Calculations on the reaction HI* + Br* → HBr* + I* on Mo(110) precovered with 6.2 I per nm² (1.12 nm² cell) with harmonic transition-state theory on RPBE//rev-vdW-DF2 (remark: only an estimate, as no saddle converged) yield a log10 of the forward rate constant in s⁻¹ at 200 °C, per site at unit coverages of -4.7, a log10 of the forward rate constant in s⁻¹ at 300 °C, per site at unit coverages of -1.7, a log10 of the forward rate constant in s⁻¹ at 400 °C, per site at unit coverages of 0.4 and a log10 of the reverse rate constant in s⁻¹ at 300 °C, per site at unit coverages of -2.2. Calculations on the elementary step Al(C₂H₅)₂F* → Al(C₂H₅)₂* + F* at the Al/Rh-terminated (110) surface of RhAl with harmonic transition-state theory on rev-vdW-DF2 (remark: this method missed its lab check on barriers) yield a log10(k_1/s⁻¹), forward step, T = 200 °C of 5.1, a log10(k_1/s⁻¹), forward step, T = 300 °C of 6.7, a log10(k_1/s⁻¹), forward step, T = 400 °C of 7.9, a log10 of the reverse rate constant in s⁻¹ at 300 °C, per site at unit coverages of 12.5 and a base-10 logarithm of the reactive sticking coefficient at 300 °C of 0.0. Calculations on CH₂CC* dissociation to CHCC* + H* at the (111) surface of copper with harmonic transition-state theory on r²SCAN+rVV10//rev-vdW-DF2 (remark: the same calculation in rev-vdW-DF2 missed its lab check on barriers) yield a log10(k_1/s⁻¹), forward step, T = 200 °C of -0.7, a log10(k_1/s⁻¹), forward step, T = 300 °C of 1.7, a log10(k_1/s⁻¹), forward step, T = 400 °C of 3.4 and a log10 of the reverse rate constant in s⁻¹ at 300 °C, per site at unit coverages of 6.5. Calculations on the surface reaction AlI₂(ads) + NiCl₂(ads) → AlClI₂(ads) + NiCl(ads) on Al/Ni-terminated NiAl(110) with harmonic transition-state theory on RPBE//rev-vdW-DF2 (remark: further bonds break past the saddle) yield a log10 of the forward rate constant in s⁻¹ at 200 °C, per site at unit coverages of 7.0, a log10 of the forward rate constant in s⁻¹ at 300 °C, per site at unit coverages of 8.0 and a log10 of the forward rate constant in s⁻¹ at 400 °C, per site at unit coverages of 8.6.